{"formula": "InAl3P4", "sg": "P-43m", "case": "In vacancy", "xc": "HSE06", "emission FWHM at 300 K for hole capture in charge state -2 [eV]": 0.30}
{"formula": "(0 0 1) O₆Sb₂U surface", "sg": "C2/m", "case": "O-terminated, with Sb beneath, from the bulk band edges", "xc": "HSE06", "electron affinity (EA) [eV]": 3.53}
{"formula": "(1 1 0) Ca₂LiSi₃ surface", "sg": "Pnnm", "case": "Ca-terminated, with Si and Li beneath", "xc": "r2SCAN", "work function φ [eV]": 3.39}
{"formula": "(2 1 0) Ca₆Se₈Zr surface", "sg": "Fm3̄m", "case": "Se-terminated, with 2 Ca (out of Ca₄Se₂), Se, ZrSe₂ (out of Ca₂ZrSe₂) and Se beneath, from the bulk band edges", "xc": "HSE06", "electron affinity (EA) [eV]": 3.09}
{"formula": "sinoite (disilicon dinitride oxide)", "xc": "r2SCAN", "dNN(Si–O) [angstrom]": 1.62, "dNN(Si–N) [angstrom]": 1.72}
{"formula": "HKNa₂O₂", "sg": "I4mm", "case": "Mg dopant on a Na site, in the growth that favours it most", "xc": "r2SCAN with HSE06 band edges", "formation energy (charge +1, Fermi level at VBM) [eV]": -1.71, "formation energy (charge 0, Fermi level at VBM) [eV]": 2.09}
{"formula": "Cd₇MgO₈", "sg": "P3m1", "case": "Li dopant on a Mg site", "xc": "r2SCAN with HSE06 band edges", "N_unpaired (q = +1)": 0.00, "N_unpaired (q = 0)": 1, "N_unpaired (q = -1)": 0.00}
{"formula": "monoclinic HfO2", "sg": "P21/c", "case": "Y on Hf's site next to Y on Hf's site", "xc": "HSE06", "remark": "the host may rearrange around Y_Hf–Y_Hf(+1)", "(1+/0) CTL above the VBM [eV]": 0.34, "(1+/0) CTL below the CBM [eV]": 5.35}